DFT results

* aqueous reaction H3PO4 + [Si(O)(OH)2(OSiH3)]⁻ → [Si(O)(OH)2(OP(O)(OH)2)]⁻ + SiH3(OH), in pure water, 1 M undissociated molecules, continuum solvation only: DLPNO-CCSD(T)/CBS//B3LYP-D4 plus ωB97M-V/SMD solvation (remark: checked against only a few measurements) reaction Gibbs energy Δ_rG at 25 °C -72.9 kJ/mol
* aqueous reaction with reactants H2O and SiH2Cl(SiH3) and products HCl and SiH2(OH)(SiH3), in pure water, 1 M undissociated molecules, continuum solvation only: ωB97M-V/C-PCM//B3LYP-D4 (remark: checked against only a few measurements) reaction Gibbs energy Δ_rG at 25 °C 4.5 kJ/mol
* [Si(OH)3(BH3)]⁻ + H2O → [BH4]⁻ + Si(OH)4 (in water), in pure water, 1 M undissociated molecules, continuum solvation only: PBE0-D3(BJ)/SMD//B3LYP-D4 (remark: checked against only a few measurements) reaction Gibbs energy Δ_rG at 25 °C -98.5 kJ/mol
* aqueous reaction with reactants NH2OH and SiF2(OH)(OSiH3) and products SiF2(OH)(ONH2) and SiH3(OH), in pure water, 1 M undissociated molecules, continuum solvation only: ωB97M-V/SMD//B3LYP-D4 (remark: checked against only a few measurements) reaction Gibbs energy Δ_rG at 25 °C 20.2 kJ/mol, electronic energy difference ΔE_el (products minus reactants) 22.6 kJ/mol
* aqueous reaction H2O2 + H16OSi10 (SMILES O[Si]12[SiH2][SiH]3[SiH2][SiH]([SiH2][SiH]([SiH2]3)[SiH2]1)[SiH2]2) → H2O + H16O2Si10 (SMILES O[Si]12O[SiH2][SiH]3[SiH2][SiH]([SiH2][SiH]([SiH2]3)[SiH2]1)[SiH2]2), in pure water, 1 M undissociated molecules, continuum solvation only: r²SCAN-D4/SMD//B3LYP-D4 (remark: checked against only a few measurements) reaction Gibbs energy Δ_rG at 25 °C -487.7 kJ/mol
* aqueous reaction with reactants SiF(OSiH3)3 and H2O and products SiH3(OH) and SiF(OH)(OSiH3)2, in pure water, 1 M undissociated molecules, continuum solvation only: ωB97M-V/SMD//B3LYP-D4 (remark: checked against only a few measurements) reaction Gibbs energy Δ_rG at 25 °C 5.2 kJ/mol, electronic energy difference ΔE_el (products minus reactants) 18.9 kJ/mol
* aqueous reaction with reactants H2O2 and SiH3(GeH3) and products H2O and SiH2(OH)(GeH3), in pure water, 1 M undissociated molecules, continuum solvation only: ωB97M-V/SMD//B3LYP-D4 (remark: checked against only a few measurements) reaction Gibbs energy Δ_rG at 25 °C -407.2 kJ/mol, electronic energy difference ΔE_el (products minus reactants) -424.7 kJ/mol
* reaction between HCl and Y(OH)2(OSi(OH)3)(H2O) in water yielding Si(OH)4 and YCl(OH)2(H2O), in pure water, 1 M undissociated molecules, continuum solvation only: PBE0-D3(BJ)/SMD//B3LYP-D4 (remark: checked against only a few measurements) reaction Gibbs energy Δ_rG at 25 °C -61.1 kJ/mol